First-principles data

(O2)_i in a-InZnO (In:Zn = 1:2), at a site beside a void where it rests at charge 0 as a triplet O2 molecule, with O bonded to In at 2.52 Å, In at 2.55 Å, and O bonded to Zn at 2.49 Å, Fermi level at the conduction band minimum, against O2 gas | DFT (r2SCAN) (remark: a learned potential made the glass; not checked against measurements, and a related check on crystals missed; without dispersion; one site in one model) | formation energy (charge 0): 1.23 eV | formation energy (charge -1): 0.75 eV
reaction HF* → F* + H* on Si/Ti-terminated C54-TiSi2(131) (axes a < b < c) | harmonic transition-state theory on RPBE//rev-vdW-DF2 | log10 of the forward rate constant in s⁻¹ (200 °C): 12.9 | log10 of the forward rate constant in s⁻¹ (300 °C): 12.9 | log10 of the forward rate constant in s⁻¹ (400 °C): 12.8 | log10 of the backward rate constant in s⁻¹ (300 °C, per site at unit coverages): 0.8 | log10 of the reaction probability per collision from the gas (300 °C): 0.0
Cl-covered Si(001)-2×1, reaction GeH4(g) + Cl* → GeH3* + HCl(g) (exchange with a surface group; the two bonds swap partners) at a surface Ge atom next to Ge, lateral cell area of 2.36 nm² | rev-vdW-DF2//r²SCAN+rVV10 (remark: not checked against measurements; includes a rearrangement after desorption) | desorption energy of the gaseous product: -0.18 eV
4H-carborundum (P63mc), Y dopant on a Si site, 4H, Si(k) site, q = -1 | hybrid DFT (HSE06) (remark: from a small supercell, whose images affect the defect strongly) | distance from Y to C (the 3 nearest C): 2.18 Å | stretching force constant between Y and C (the 3 nearest C): 13.2 eV/Å² | distance from Y to C (the 4th nearest C): 2.22 Å | stretching force constant between Y and C (the 4th nearest C): 11.2 eV/Å²
fluorine-on-oxygen substitutional defect in amorphous indium-gallium-zinc oxide (In:Ga:Zn molar ratio of 1:1:4), n-type limit (E_F at the CBM), ½F2 and ½O2 reservoirs, O site with pre-defect bonds Zn–O 1.91, 1.95, 1.96 Å and In–O 2.18 Å | HISS (remark: a learned potential made the glass; not checked against measurements; one site in one model) | formation energy (charge +1): -0.59 eV
amorphous SiO2 film surface with an areal OH density of 4.1/nm², reaction O-H* + WF6 → O-WF5* + HF, slab cell with a surface area of 1.45 nm² | rev-vdW-DF2//r²SCAN+rVV10 (remark: r2SCAN+rVV10 missed its lab check on barriers; one patch of a glass that a learned potential made; the slab has a lower form) | activation barrier (from the adsorbed state): 0.63 eV | transition-state energy (relative to the separated reactants): 0.20 eV
Pt in place of one Cu atom 3.6 Å below the Cu(100) surface | rev-vdW-DF2 (remark: this method missed its lab check on pure metals) | substitution energy (Pt taken from solid Pt, Cu returned to solid Cu): -0.55 eV | segregation energy (from the like site 5.4 Å deep, negative if this site is favored): 0.01 eV
bare Co(0001), C atom (bonded to H and 2 C, and to Co of the surface; C-C 1.43 to 1.44 Å, C-surface Co 2.39 Å) of intact adsorbed aniline, coverage 1.19 per nm² | r²SCAN on r²SCAN+rVV10 geometries | Bader charge of C (ground state): -0.20 e | Bader charge of C (with the core hole, counting its charge): -1.23 e | adsorbate's gain of Bader electrons with the core hole (which overstates the charge transfer): 0.86
amorphous Al2O3 film surface with an areal OH density of 7.2/nm², reaction CHO2* + H* → HCOOH at a full inhibitor layer of HCOOH (bound by HCOOH + OH* → CHO2* + H2O; 4.5 per nm²), slab cell with a surface area of 1.11 nm² | HSE06-D3(BJ)//r²SCAN+rVV10 (remark: r2SCAN+rVV10 missed its lab check on layers' densities and losses; one patch of a glass that a learned potential made; other bonds change too; the slab has a lower form) | activation barrier: 1.13 eV | reaction energy (to the adsorbed products): 1.01 eV | reaction energy (to the separated products): 1.52 eV | desorption energy of the gaseous product: 0.51 eV
dissociation of adsorbed HI into adsorbed H and I on the Si-terminated (112) surface of tetragonal MoSi2 at an initial oxygen coverage of 14.5 atoms/nm², lateral cell area: 1.24 nm² | rev-vdW-DF2 (remark: the layer has a lower arrangement that the search missed; the surface itself rearranges; may include a further rebuilding of the surface) | I-H distance in the transition state (breaking bond): 1.71 Å | magnitude of the transition state's imaginary frequency (rigid slab): 287 cm-1 | net Bader charge on the adsorbate in the transition state: 0.07 e | zero-point correction to the forward barrier: -0.06 eV
amorphous InGaZnO4, Zn atom (bonded to 5 O; 3.93 Å from the defect) at interstitial H (charge +1; as a hydroxyl; nearest metals Zn at 2.5 Å, Ga at 2.5 Å, In at 2.6 Å, In at 3.4 Å and In at 3.4 Å) | DFT (r2SCAN) (remark: such values missed their lab check; a learned potential made the glass) | quadrupole coupling C_Q of ⁶⁷Zn: 13.9 MHz | field-gradient asymmetry η: 0.74
Ni in place of one Si atom 0.6 Å below the Ni-terminated δ-Ni2Si(100) surface, axes chosen so that b < a < c | rev-vdW-DF2 (remark: this method missed its lab check on pure metals) | segregation energy (from the like site 3.5 Å deep, negative if this site is favored): 0.28 eV
rutile TiO2 with 4 F for O and 1 Ti vacancy in 8 formula units, lowest arrangement found, stress-free, space group C2/m, the ideal rutile cell's axes a ≤ b | DFT (LDA) (remark: not checked against measurements) | lattice constant a: 4.570 Å | lattice constant b: 4.570 Å | lattice constant c: 2.928 Å | volume per formula unit: 30.58 Å³ | largest deviation of a cell angle from 90°: 0.4 degrees
V (single atom) / free-standing pristine 1L 1T-HfSe2, transition-state structure for through-plane migration across the sheet | r²SCAN+rVV10 | distance from the sheet's mid-plane: 0.42 Å | Bader charge of V: 0.92 e | Hirshfeld moment of V: 1.58 μB | net spin moment: 1 μB | shortest V-Se distance: 2.38 Å | shortest V-Hf distance: 2.62 Å
RhCl(CO)2 on the Al/Rh-terminated (110) surface of RhAl | detailed balance with unit sticking on RPBE//rev-vdW-DF2 (remark: the same calculation in rev-vdW-DF2 missed its lab check on binding energies; some starts fell apart, so it may be short-lived) | log10 of the desorption rate constant in s⁻¹ (200 °C): -1.0 | log10 of the desorption rate constant in s⁻¹ (300 °C): 2.3 | log10 of the desorption rate constant in s⁻¹ (400 °C): 4.6
clean W(110), ordered monolayer of the carboxylic acid C3H6O2 (R-COOH → RCOO* + ½ H2, R = ethyl), molecules packed at 4.04 per nm², 2 to a cell | rev-vdW-DF2 (remark: this kind of calculation missed its lab check; such changes were mostly too negative) | change in work function on coating: -1.91 eV
P on S's site in free-standing monolayer 1T-ZrS2 | dielectric-dependent range-separated hybrid r²SCAN (remark: such values missed their lab check) | transition level above valence band (+2/+1): 0.81 eV | transition level below conduction band (+2/+1): 2.05 eV | transition level relative to the vacuum level (+2/+1): -6.70 eV | transition level above valence band (+1/-1): 1.22 eV | transition level below conduction band (+1/-1): 1.64 eV | transition level relative to the vacuum level (+1/-1): -6.29 eV
Nd-doped wurtzite AlN with Nd on 25% of cation sites, zero stress, one Al36Nd12N48 special quasirandom structure (SQS), single-domain | DFT (LDA) (remark: not checked against measurements) | piezoelectric constant e33: 1.59 C/m² | piezoelectric constant e31: -0.77 C/m² | piezoelectric constant e15: -0.59 C/m² | piezoelectric constant e31,f of a clamped film: -1.43 C/m²
free pair of neutral lithium and cesium atoms, lowest-lying state found, taken as positive with the positive pole at Cs | scalar-relativistic r²SCAN | dipole moment (1.4 Å apart): 4.57 D | dipole moment (1.5 Å apart): 4.86 D | dipole moment (1.6 Å apart): 5.08 D | dipole moment (1.8 Å apart): 5.35 D | dipole moment (2 Å apart): 5.45 D | dipole moment (2.2 Å apart): 4.09 D
aqueous-phase C6H10NO6⁺, singlet, protonated at amine N and carboxyl O ×3; ligand, in any protonation state: nitrilotriacetate | B3LYP-D4/C-PCM with no outer waters | highest harmonic wavenumber: 3684 cm-1
elemental silicon (Fd-3m), silicon recoil atom, PKA coordinated by 4 Si, 144-atom supercell, 0 K, recoil direction [-1 -0.48 0.9], 16° from the direction to a bonded neighbor, impact parameter 0.7 Å with the Si atom 2.3 Å ahead | r²SCAN molecular dynamics (remark: not checked against measurements; may be too low, as the damage wasn't relaxed; from the kinematics of one head-on collision with a free atom) | minimum Xe ion energy to give the threshold recoil (for any lasting damage): 23.6 eV | minimum electron energy to give the threshold recoil (for any lasting damage): 153 keV
wurtzite gallium(III) nitride (P63mc), diffusion of the Sn_Ga-V_Ga complex, path: the lowest for long-range travel within one plane, charge -2 | DFT (r2SCAN) (remark: a rival form or path lies close; not checked against measurements) | migration barrier at a hydrostatic volume change of -1.5%: 2.431 eV | migration barrier at a hydrostatic volume change of +1.5%: 2.386 eV | migration barrier at -2% biaxial strain in the (001) plane: 2.452 eV | migration barrier at +2% biaxial strain in the (001) plane: 2.313 eV | migration barrier at -1% strain under uniaxial stress along [100] in the most favourable orientation: 2.407 eV | migration barrier at +1% strain under uniaxial stress along [100] in the most favourable orientation: 2.376 eV
bare Cu2O(111), ordered monolayer of the phosphonic acid C12H11O3P (R-PO(OH)2 → RPO3H* + H*, R = biphenyl-4-yl, H* on a surface anion), 3.23 molecules per nm², 1 per cell | rev-vdW-DF2 (remark: a non-stoichiometric surface may be more stable; includes a rearrangement of the surface) | mean number of bonds to the surface: 1 per molecule | bond length from the molecule's O to the surface's Cu: 1.85 Å
Zn3Au6Sr2 (R-3c), cell and coordinates from the r²SCAN meta-GGA | LAK + Boltzmann transport with a constant relaxation time (remark: the same calculation in r2SCAN missed its lab check on Hall coefficients for a constant mean free path; the mean Hall coefficient's sign depends on the scattering that is assumed) | ordinary weak-field Hall coefficient at 295 K (negative if electron-like) (field along a): -1.12 ×10⁻¹⁰ m³/C | ordinary weak-field Hall coefficient at 295 K (negative if electron-like) (field along c): 2.97 ×10⁻¹⁰ m³/C | ordinary weak-field Hall coefficient at 295 K (negative if electron-like) (averaged over directions): 0.241 ×10⁻¹⁰ m³/C